DFT results

[WC] Li3MoBr6 (space group Fm-3m), at 15 GPa: DOS near E_F (about ±0.2 eV) = 0.583 states/eV per atom
[LDA] In5ScN6 (space group #157): average electron effective mass = 0.12 m₀
[PW91] CdAl2Se2Te2 (space group #5), +1.5% equibiaxial strain in (001): average electron effective mass = 0.19 m₀
[r2SCAN+D3(BJ)] beta-silver telluride (space group #14), [010], [100] shear strain component = +3% (remark: doubtful): DOS near E_F (about ±0.4 eV) = 0.040 states/eV per atom
[HSE06] Rb2ScAgBr6 (space group Fm-3m), +3% biaxial strain in the (111) plane: theoretical band-gap energy = 4.1 eV
[PBE] In2GaAlO4 (space group P-31m), -0.5% biaxial strain in the (0001) plane: lattice strain Δd/d_0 of the (0001) planes = 0.105 %
[LAK] Mg2TiGeO6 (space group #146): theoretical band-gap energy = 3.8 eV
[PBE] MgScAlO4 (space group #160): mean atomic volume = 11 Å3/atom